DFT results

At the DFT-r2SCAN level, Sr2Zn3In5 in Ibam shows a nearest neighbours (Zn–In) of 2.63 Å and a nearest neighbours (Sr–In) of 3.41 Å. At the r2SCAN+rVV10 shifted to the HSE06 gap level, orthorhombic KBa2P5 in #36 shows a refractive index at long wavelengths of 2.88, an electronic permittivity of 8.27, a refractive index at 589 nm of 3.18, a birefringence at long wavelengths of 0.514, a birefringence at 589 nm of 1.022 and an onset of direct absorption at 1 per μm of 1.60 eV. According to DFT-r2SCAN, orthorhombic Ce2UN4 in #55 has a plasma frequency of 0.97 eV, a rms Fermi velocity of 0.82 ×10⁵ m/s, a resistivity times mean free path of 45.0 ×10⁻¹⁶ Ω m², a lowest plasma frequency of 0.69 eV, a highest plasma frequency of 1.34 eV and a resistivity times mean free path along best axis of 24.2 ×10⁻¹⁶ Ω m². At the DFT-r2SCAN level, monoclinic La3In2Ga4 in #12 shows a bulk modulus of 65 GPa. According to DFT-r2SCAN, tetragonal Pd5AuAs in #123 has a calculated band gap of 0.00 eV. At the DFT-r2SCAN level, trigonal Ti3GaCN in #164 shows a unscreened plasma energy of free electrons of 2.61 eV, a least unscreened plasma energy over polarisations of 1.45 eV, a lowest plasmon of 16.29 eV, a sunlight absorbed by an opaque piece of 44 %, a daylight through a 10 nm film of 22 % and a width of hyperbolic range of 0.00 eV. According to r2SCAN+rVV10, monoclinic Tl2NbI4Br2 in #12 has a formation energy of -0.78 eV/atom. According to r2SCAN+rVV10, ZnInGaTe2S2 in C2 has an elastic constant (C44) of 31.7 GPa, an elastic constant (C55) of 15.0 GPa, an elastic constant (C66) of 27.8 GPa, an elastic constant (C15) of -0.2 GPa, an elastic constant (C25) of 0.3 GPa and an elastic constant (C35) of 1.3 GPa. According to DFT-r2SCAN, Sr2Pt4Ge3Bi in P-4m2 has a permittivity at 633 nm (ε1) of -6.3 and a permittivity at 633 nm (ε2) of 16. At the DFT-r2SCAN level, triclinic CuMoO4 in #2 shows a hole mass (at 27° from b) of 2.3 m_e, a hole mass (at 44° from the normal to the ab plane) of 5.8 m_e and a hole mass (at 44° from c) of 22 m_e. At the DFT-r2SCAN level, tetragonal CaPt4In6 in #121 shows a states at the Fermi level per eV per atom of its element (Ca 3d) of 0.36, a states at the Fermi level per eV per atom of its element (Pt 5d) of 0.21, a states at the Fermi level per eV per atom of its element (In 5s) of 0.055 and a states at the Fermi level per eV per atom of its element (In 5p) of 0.51. According to DFT-r2SCAN, tetragonal Ti2FeNiIr2In2 in #115 has an electrons per atom (filled shells, Ir 5d) of 8.1, a band centre from the Fermi level (filled shells, Ir 5d) of -3.11 eV, an electrons per atom (filled shells, In 5s) of 1.2, a band centre from the Fermi level (filled shells, In 5s) of -7.08 eV, an electrons per atom (filled shells, In 5p) of 2.6 and a band centre from the Fermi level (filled shells, In 5p) of -3.74 eV. According to r2SCAN shifted to the HSE06 gap, triclinic Pb2RhF8 in #2 has a refractive index at 589 nm (nearly perpendicular to the bc plane) of 1.58, a refractive index at 589 nm (at 29° from c) of 1.86 and a refractive index at 589 nm (at 47° from b) of 1.89. According to r2SCAN+U, cubic CdMn7O12 has a volume of 10.1 Å³/atom. According to DFT-r2SCAN, orthorhombic Y3RuPt2 in #65 has an interband ε2 (0.5 eV) of 74, an interband ε2 (0.75 eV) of 50, an interband ε2 (1 eV) of 31, an interband ε2 (1.25 eV) of 26, an interband ε2 (1.5 eV) of 21 and an interband ε2 (2 eV) of 12. At the DFT-r2SCAN level, monoclinic Mg8Rh2Zn in #12 shows a permittivity at 633 nm (ε1) of -9.4 and a permittivity at 633 nm (ε2) of 24.